a free-standing (001) film of 6 cation layers cut from θ (C2/m) Al2O3, indexed on a 11.8 × 2.9 × 5.6 Å cell, 2×1 cell, with 3 H2O taken up on each face per 34 Å² cell | r2SCAN+rVV10 (remark: not checked against measurements) | surface stress along the 5.81 Å cell edge (tensile positive): -0.68 N/m | in-plane surface stress normal to the 5.81 Å lattice vector (positive = tensile): -0.25 N/m | surface shear stress magnitude along the 5.81 Å cell vector: 0.27 N/m